Within r²SCAN, Fe6NiPt12 (R-3) is found to have a Fe 3d orbital occupancy per atom of 6.5, a Fe 3d-band center vs. E_F (occupied states) of -3.70 eV, a Ni 3d orbital occupancy per atom of 8.7, a Ni 3d-band center vs. E_F (occupied states) of -1.92 eV, a Pt 5d orbital occupancy per atom of 9.0 and a Pt 5d-band center vs. E_F (occupied states) of -3.68 eV. Within r2SCAN + spin-orbit coupling, AcNbON2 (P4mm) is found to have an energy separation of the spin-split valence bands of 0.00 meV, a spin-orbit-induced spin splitting in the conduction band of 0.00 meV and a conduction-band spin-splitting constant α of 0.11 eV Å.